DFT results

compound	space group	system	theory	remark	net spin moment of the cell [μB]
trigonal Na3Cl2I	#164	S_I, +2.4% biaxial strain in the (0001) plane (indexed on the ordered cell), 1 in 4	DFT-PBE	doubtful	1